amorphous InGaZnO4, O atom (bonded to 2 In, 1 Ga and 1 Zn; 3.06 Å from the defect) at interstitial H (charge -1; as a hydroxyl; nearest metals Ga at 2.4 Å, Ga at 2.6 Å, Zn at 2.9 Å, In at 2.9 Å and Zn at 3.0 Å); r²SCAN (remark: not checked against measurements; a learned potential made the glass; it may ionize in a larger cell; metals trap two of the electrons, and in HSE06 such forms are almost never as stable as charge +1; includes a lasting rearrangement of the glass; without the cell's charged background, about 0.2 eV higher per unit of positive charge; with the core hole its sign may differ); initial-state O 1s binding-energy shift (relative to its element's mean in the defect-free film) -0.26 eV; initial-state O 1s binding-energy shift (relative to the same atom without the defect) 0.04 eV